Simulation summary

[r2SCANh] C7H5NO5 (space group P-1), +1.5% (001) biaxial strain, out-of-plane dimension fixed: theoretical Eg (direct) = 3.550 eV
[MACE-MPA-0 (machine-learned potential)] SrLa4Mg (space group P4/mmm): Voigt–Reuss–Hill shear modulus = 18.18 GPa, isotropic Young's modulus in the Voigt–Reuss–Hill (VRH) scheme = 44.57 GPa, second-order elastic constant C11 = 53.31 GPa, second-order elastic constant C12 = 5.84 GPa, second-order elastic constant C13 = 20.93 GPa, second-order elastic constant C33 = 42.06 GPa
[PBEsol] Cu2HgSiSeS2Te (space group Cm), +3% uniaxial strain along [001]: strain-induced change in total energy = 3.796 meV/atom, longitudinal stress in uniaxial tension (+) or compression (−) = 1.913 GPa
[r²SCAN] TaRuGe (space group P-6m2): crystallographic density Dx = 12.87 g/cm3, mean nearest-neighbor separation = 2.595 Å, cell parameter a = 4.266 Å, c-axis length = 2.903 Å, mean distance between the tantalum site and the 14 closest atoms = 2.865 Å
[r2SCAN-L] Ca3BeGe6 (space group Pm): near-Fermi-level density of states (DOS, window half-width ≈ 0.2 eV) = 0.318 states/eV per atom
[r2SCAN+D3(BJ)] AuCl3 (space group P21/c), strained +1.5% in shear between [001] and [010]: median optical transition energy = 4.518 eV, strain-induced change in total energy = 0.229 meV/atom, shear stress σs = 0.190 GPa
[HSE06] BaSrZrS4 (space group I4mm): cell parameter a = 4.947 Å, c-axis length = 15.41 Å, crystallographic density Dx = 3.913 g/cm3, mean nearest-neighbor separation = 2.640 Å
[r²SCAN] Te2Se (space group P-3m1) (remark: doubtful: it includes the strain energy of another functional's geometry): E − E(P63mc) = 41.92 meV/atom
[vdW-DF2] C26H10N4S4 (space group P-1) (remark: doubtful: it includes the strain energy of another functional's geometry): ΔHf = 0.0 eV/atom
[r²SCAN] PdAuIn2 (space group P-3m1): ΔHf = -0.4 eV/atom
[LAK] W2MoSiC4 (space group P3m1), ordered, space group P3m1, 10% unlike pairs: near-Fermi-level density of states (DOS, window half-width ≈ 0.4 eV) = 0.474 states/eV per atom
[SevenNet-0 (machine-learned potential)] TlCrF6 (space group R-3), +0.75% biaxial strain in the (0001) plane: atomic volume = 16 Å³/atom